Crystal  System  Functional  Guest-induced pore widening (mean lateral shift of the nearest atoms away from the guest) [Å]  Largest atomic shift in the 2D host lattice [Å]  Host-sheet strain energy E<sub>strain</sub> [eV]  Total spin moment M<sub>s</sub> [μ_B]
single H<sub>2</sub>O molecule on suspended graphene with a one-ring hexavacancy whose 6 edge carbons are substituted by oxygen  translocation transition state  r²SCAN+rVV10  0.01  0.02  0.01  0.00